Compound & Space group & Case & Functional & Remark & Electron band mass [m0] \\
\hline
ordered Ge0.5Si2.5N4 & Pm & - & GGA-PBEsol & - & 0.47 \\
Cs3As & Fm-3m & - & WC & - & 0.15 \\
LiAuO & I4/mmm & - & GGA-PBE & - & 0.55 \\
WMo3S2Se6 & Cm & -4.5% biaxial strain in the (100) plane & PBE+D3(BJ) & doubtful & 0.40 \\